Computed values

Zr2CuTe4 (Fd-3m) by r2SCAN+SOC → N(E) within ~0.4 eV of EF 0.473 states/eV per atom
YZnIn6 (P4/mmm) by HSE06 → N(E) within ~0.4 eV of EF 0.418 states/eV per atom
Sn4S3SeTe4 (Cm), neutral Se vacancy, 48-atom cell by HSE06 → N(E) within ~0.4 eV of EF 0.189 states/eV per atom
Sn3Ge2Si7 (Cm) by PBEsol (remark: doubtful: the average over energy may be far from the value at the Fermi level itself, and can even change the other way) → N(E) within ~0.4 eV of EF 0.143 states/eV per atom